First-principles data

Calculations on bis(ethylbenzene)molybdenum adsorbed on low-cristobalite SiO2(101) carrying 4.9 surface-bound Cl per nm² (slab cell with a surface area of 1.63 nm²) with transition-state theory on HSE06-D3(BJ)//r²SCAN+rVV10 (remark: not checked against measurements) yield a Arrhenius activation energy of molecular desorption (250 °C) of 0.63 eV, a log10 of the rate constant of molecular desorption in s⁻¹ (150 °C) of 10.5, a log10 of the rate constant of molecular desorption in s⁻¹ (250 °C) of 12.0 and a log10 of the rate constant of molecular desorption in s⁻¹ (350 °C) of 12.9.